At the HSE06 on r2SCAN geometries level, an O atom (bonded to 2 In and 1 Ga; 3.13 Å from the defect) at an O vacancy (charge 0; the missing O was bonded to 2 In and 1 Ga; nearest metals Ga at 1.7 Å, In at 2.0 Å, In at 2.5 Å, Zn at 2.9 Å and In at 3.0 Å) in melt-quenched amorphous InGaZnO4 (quench rate 270 K/ps) (remark: such values missed their lab check; a learned potential made the glass) shows a ¹⁷O quadrupole coupling constant (C_Q) of 4.61 MHz.